Calculated properties

## CsZn4P3 (space group P4/mmm)
r2SCAN+rVV10 results
E_form: -0.42 eV/atom